With LDA, we obtain for a (001) slab of titanium nitride (TiN) (film 8.5 angstroms in thickness) an average DOS within approximately ±0.2 eV of the Fermi level of 0.498 states/eV per atom.